Simulation summary

## clean c-TaN(100), distorted, reaction Hacac → C5H8O2* (in which its C bonds to the surface's N; Hacac = acetylacetone (enol)), 1.54 nm² cell, gas at 10 Pa
transition-state theory on optB88-vdW//r2SCAN+rVV10 results
remark: r2SCAN+rVV10 missed its lab check on sticking probabilities; a structure isn't fully relaxed; its electronic state is in doubt; the ideal slab's distortion is peculiar to this cell; with estimated vibrations
common logarithm of the forward reaction rate coefficient (per second, from the adsorbed state) at 250 °C: -3.1

## bare Co(0001) slab, reaction C4H10O3P* → C4H10O2P* + O* at a full inhibitor layer of butylphosphonic acid (bound by BuPO3H2 → PC4H10O3* + ½ H2; 5.4 per nm²), 1.47 nm² cell
r2SCAN+rVV10 results
remark: this method missed its lab check on layers' densities and losses; the products may lie far above their lowest places
reaction energy excluding product desorption: 1.33 eV

## F-covered TiN(111) with all sites of the next N plane occupied by F, reaction F* + MoO2Cl2 → MoO2FCl2* (bound by one of its O in the place of that F), 0.93 nm² cell
RPBE//r2SCAN+rVV10 results
remark: r2SCAN+rVV10 missed its lab check on barriers; a higher saddle may lie on the way; includes a rearrangement of the surface; the saddle may be that of another motion
Ea from the adsorbed state: 0.02 eV

## hydroxylated monoclinic ZrO₂ (1̄11) surface with a bridging OH density of 4.5 nm⁻², reaction MoCl5 → MoCl4* + Cl* at a full inhibitor layer of ethanol (bound by EtOH + OH* → C2H5O* + H2O; 4.5 per nm²), 1.33 nm² cell
HSE06-D3(BJ)//r2SCAN+rVV10 results
remark: not checked against measurements; in the adsorbed product the ligand only bridges to the surface
reaction energy with the products still adsorbed, referenced to the separated reactants: -1.55 eV

## bare W(110) slab, reaction Hf(NMe2)4 → Hf(NMe2)3* + NMe2* (Hf(NMe2)4 = tetrakis(dimethylamido)hafnium) at a full inhibitor layer of (dimethylamino)dimethyl(3,3,3-trifluoropropyl)silane (bound by SiMe2(C2H4CF3)(NMe2) → SiC6H13NF3* + CH3*; 1.3 per nm²), 1.48 nm² cell, gas at 10 Pa
transition-state theory on r2SCAN+rVV10 results
remark: not checked against measurements; an unconfirmed saddle; the inhibitors move aside, over an unknown barrier; the product can fall back, so it assumes a further step that takes 1 s; with estimated vibrations
lg(r_net / s⁻¹) per site, competing pathways excluded, T = 150 °C: -8.9
lg(r_net / s⁻¹) per site, competing pathways excluded, T = 250 °C: -11.0
lg(r_net / s⁻¹) per site, competing pathways excluded, T = 350 °C: -12.3

## native oxide of molybdenum, modeled as amorphous MoO₃ with 4.1 OH per nm², H2 adsorbed on a full inhibitor layer of acetic acid (bound by AcOH + OH* → C2H3O2* + H2O; 4.1 per nm²), 1.46 nm² cell
transition-state theory on optB88-vdW//r2SCAN+rVV10 results
remark: r2SCAN+rVV10 missed its lab check on layers' densities and losses; one patch of a glass that a learned potential made; the reference surface relaxed to a lower form
log10 of the rate constant for non-dissociative desorption in s⁻¹ at 150 °C: 12.7
log10 of the rate constant for non-dissociative desorption in s⁻¹ at 250 °C: 12.7
log10 of the rate constant for non-dissociative desorption in s⁻¹ at 350 °C: 12.7
log10 of the rate constant for non-dissociative desorption in s⁻¹ at 450 °C: 12.6

## bare Ru(0001), reaction Ru(acac)3 → Ru(acac)2* + acac* (Ru(acac)3 = tris(acetylacetonato)ruthenium), 1.57 nm² cell
RPBE//r2SCAN+rVV10 results
remark: r2SCAN+rVV10 missed its lab check on barriers; a higher saddle may lie on the way
apparent activation energy relative to the separated reactants: 1.77 eV

## adsorbate-free (111) surface of CoSi₂ whose outermost trilayer is Si-Co-Si, MoF6 adsorbed, 1.10 nm² cell
transition-state theory on r2SCAN+rVV10 results
remark: not checked against measurements; includes a rearrangement of the surface; the adsorbed molecule has a nearly broken bond
Arrhenius Ea for molecular desorption at 250 °C: 2.78 eV
lg(A/s⁻¹) for desorption of the undissociated molecule, T = 250 °C: 16.2
log10 of the rate constant for non-dissociative desorption in s⁻¹ at 150 °C: -17.0
log10 of the rate constant for non-dissociative desorption in s⁻¹ at 250 °C: -10.6
log10 of the rate constant for non-dissociative desorption in s⁻¹ at 350 °C: -6.3
log10 of the rate constant for non-dissociative desorption in s⁻¹ at 450 °C: -3.3